DFT results

Fluorine substituting for oxygen in ordered Hf0.5Zr0.5O2 [#7] (polar orthorhombic, layer-by-layer Hf/Zr ordering on (001), defect charge +1, O site (nearest neighbors: 2 Hf at 2.04–2.13 Å, 1 Zr at 2.17 Å)) was studied in DFT-r2SCAN (remark: such values missed their lab check, which had only other elements), where its initial-state Zr 3d core-level binding energy shift relative to the pristine crystal for an atom 2.3 Å from the defect center equals 0.26 eV and its initial-state Zr 3d core-level binding energy shift relative to the pristine crystal for an atom 3.2 Å from the defect center equals 0.13 eV.

The band of the bend of CH bonded to two C and Hf (the 4th highest in wavenumber of 5 such; 5 modes per cell) at the reacting site after the step N-H* + Hf(MeCp)2Me(OMe) → N-Hf(MeCp)2(OMe)* + CH4 on β-Si3N4(0001) with 6.0 NH2 and 6.0 NH per nm² (1.5 nm² cell) was studied in r²SCAN+rVV10 (remark: such values missed their lab check in r2SCAN+rVV10; the product may have lower forms), where its intensity-weighted band centre (harmonic) equals 892 cm-1 and its harmonic wavenumber with deuterium substituted for hydrogen equals 698 cm-1.

A Ga atom (bonded to 4 O; 3.90 Å from the defect) at an O vacancy (charge +2; the missing O was bonded to 2 In and 1 Zn; nearest metals In at 2.0 Å, In at 2.1 Å, Zn at 2.3 Å, Ga at 3.1 Å and Zn at 3.2 Å) in low-density amorphous InGaZnO4 (5.24 g/cm³) was studied in LAK on r²SCAN geometries (remark: such values missed their lab check; a learned potential made the glass; includes a lasting rearrangement of the glass), where its ⁷¹Ga quadrupole coupling constant (C_Q) equals 24.6 MHz.

A Ga atom (bonded to 4 O; 3.56 Å from the defect) at an O vacancy (charge +2; the missing O was bonded to 1 In, 1 Ga and 1 Zn; nearest metals Ga at 1.9 Å, In at 2.1 Å, Zn at 2.3 Å, Zn at 3.2 Å and Zn at 3.3 Å) in amorphous InGaZnO_x (In/Ga/Zn molar ratio 1/1/4) was studied in LAK on r²SCAN geometries (remark: such values missed their lab check; a learned potential made the glass; includes a lasting rearrangement of the glass; the sign means little, as η is near 1), where its ⁷¹Ga quadrupole coupling constant (C_Q) equals 16.8 MHz.

Within ωB97M-V//ωB97X-D3(BJ), gaseous TeH(CF3) (name: hydrido(trifluoromethyl)tellurium) is found to have a Te 5p character of the vertically ionized orbital of 96 % and a √⟨r²⟩ of the orbital emptied upon vertical ionization of 1.6 Å.

Within HSE06 on r²SCAN geometries, an O atom (bonded to 2 In and 1 Ga; to 1 In and 2 Ga without the defect; 2.29 Å from the defect) at an O vacancy holding one H (charge +1; as H on metal; the missing O was bonded to 1 In and 2 Ga; nearest metals Ga at 1.8 Å, In at 1.9 Å, Ga at 2.2 Å, Ga at 3.6 Å and Ga at 3.7 Å) in amorphous In-Ga-Zn oxide (In:Ga:Zn = 1:2:1) (remark: such values missed their lab check; a learned potential made the glass; includes a lasting rearrangement of the glass) is found to have a C_Q(¹⁷O) of 5.23 MHz.

Within DFT-HSE06, interstitial O in a stack of orthorhombic Hf0.5Zr0.5O2 between TiN(111) electrodes (6.7 Å from the electrode's outer plane at interface 1, in the orthorhombic Hf0.5Zr0.5O2, 6.3×10¹³ per cm²) (remark: one site in one model; the defect moves or rebonds away from this site; run without spin) is found to have a charge state adopted at the electrode's Fermi energy of 0.00 e, a ΔN_Bader of the electrode due to the defect (positive for electrons gained) of -0.02, a nearest-neighbour distance of the O atom (O–Zr) of 2.04 Å and an oxygen Bader charge of -1.37 e.

the gas-phase dissociation ZrCl3(OSiMe3) → ZrCl2(OSiMe3) + Cl was studied in B2GP-PLYP-D3(BJ)//ωB97X-D3(BJ) (remark: not checked against measurements), where its bond dissociation energy D_0 equals 5.07 eV.